Mo substituting for Nb (Mo(Nb)) in L21 NbRu2Al (1 in 8) was studied in rVV10, where its substitution energy equals 1.3 eV. MgZn2WN4 (I-42m) was studied in PET-OMat-S (machine-learned potential), where its energy of formation equals -0.5 eV per atom. TiCu2 (Cmcm) was studied in LDA, where its density of states within about 0.4 eV of the Fermi level equals 0.607 states/eV per atom. The (100) surface of Y2MnAsO8 (I-4m2) (3.5 Å film) was studied in r2SCAN, where its largest spin moment on one atom equals 1.542 μB.